{"formula": "Ag2BaGeSe4", "sg": "I222, no. 23", "case": "As incorporated on the Se sublattice, substituted fraction x = 1/16", "xc": "r2SCAN+rVV10+SOC", "remark": "doubtful: it includes the strain energy of another functional's geometry", "ΔE_sub [eV]": 1.40}